Computed values

H2O adsorbed on a full inhibitor layer of acetic acid (bound by AcOH + OH* → C2H3O2* + H2O; 0.7 per nm²) on methylated amorphous SiO2 (a model of SiOCH), with 2.8 Si-CH3 and 1.4 OH per nm² (1.45 nm² cell) was studied in ωB97M-V//r2SCAN+rVV10 (remark: r2SCAN+rVV10 missed its lab check on layers' densities and losses; one patch of a glass that a learned potential made; the slab may have a lower form), where its adsorption energy for molecular (undissociated) adsorption, negative if favorable equals -0.49 eV. Within optB88-vdW//r2SCAN+rVV10, (cyclopentadienyl)tris(dimethylamido)hafnium adsorbed on a full inhibitor layer of butanethiol (bound by BuSH → C4H9S* + ½ H2; 5.7 per nm²) on clean ruthenium (0001) surface (1.57 nm² of surface per supercell) (remark: not checked against measurements) is found to have an adsorption energy for molecular (undissociated) adsorption, negative if favorable of -0.90 eV. Dicarbonyl(cyclopentadienyl)(ethyl)ruthenium adsorbed on a full inhibitor layer of acetic acid (bound by AcOH + NH2* → C2H3O2* + NH3; 4.3 per nm²), less one molecule per cell, on amorphous Si₃N₄ with 4.3 NH₂ and 4.3 NH per 100 Å² of surface (1.16 nm² of surface per supercell) was studied in optB88-vdW//r2SCAN+rVV10 (remark: not checked against measurements; one patch of a glass that a learned potential made; the slab has a lower form), where its adsorption energy for molecular (undissociated) adsorption, negative if favorable equals -1.03 eV.